Simulation summary

Compound, Symmetry, System, Theory, Result
YIn4N5, "I-4m2, No. 119", -, DFT-r2SCAN, density ρ 6.370 g/cc; nearest-neighbor distance averaged over all atoms 2.181 Å; lattice constant a 3.587 Å; lattice constant c 25.04 Å; average nearest-neighbor distance at the 4-coordinate Y site 2.239 Å
V4CrFe, P4/mmm, +2% biaxial strain in the (001) plane, DFT-PBEsol, density of electronic states g(E) within roughly 0.2 eV on either side of the Fermi level 0.716 states/eV per atom; E_strained − E_unstrained 12.72 meV/atom; mean in-plane normal stress in the tension-positive convention 8.397 GPa
CdBeZn2S4, "R3m, No. 160", -, DFT-PBEsol, static dielectric constant κ 9.2
AsSeBr, "R3m, No. 160", in the SbSeBr lattice, SOGGA, calculated smallest direct gap 1.116 eV
Sc2AlN, P63/mmc, -, DFT-r2SCAN, phonon contribution to the basal-plane electrical resistivity at 300 K 26.12 uOhm cm; phonon resistivity ρph parallel to c at T = 300 K 102.9 uOhm cm; electron-phonon coupling parameter 0.543; electron mean free path at 300 K 4.060 nm
NbSe, "P6_3/mmc, No. 194", in the NbS lattice, HISS, density of electronic states g(E) within roughly 0.2 eV on either side of the Fermi level 0.469 states/eV per atom; average electron speed at the Fermi level 7.007 10⁵ m/s
MgCdHg3S5, R3m, -3% biaxial strain in the (10-10) plane, DFT-r2SCAN, volume per atom 24.5 Å³/atom
BSiPN4, R3, +1.5% biaxial strain in the (10-10) plane, optPBE-vdW, E_strained − E_unstrained 7.175 meV/atom; mean in-plane normal stress in the tension-positive convention 6.470 GPa
BaSrCa2O2Te2, "P3m1, No. 156", (0001)-plane biaxial strain: +2.4%, DFT-PBEsol, static dielectric constant κ 14.9
Be2ZnHgS4, "P-42m, No. 111", "+1% (001) biaxial strain, out-of-plane dimension fixed", AK13, one-third of the trace of the high-frequency dielectric tensor 5.280; static refractive index n(0) averaged over directions 2.298; optical birefringence (extraordinary minus ordinary) 0.053
Be2SnSiAs4, "I-4, No. 82", "+1.6% (110) biaxial strain, out-of-plane dimension fixed", r2SCAN+rVV10, E_strained − E_unstrained 6.078 meV/atom; mean in-plane normal stress in the tension-positive convention 2.890 GPa
Li2CdSnBr6, "R3, No. 146", (10-10)-plane biaxial strain: -1.5%, M06-SX, calculated smallest direct gap 3.788 eV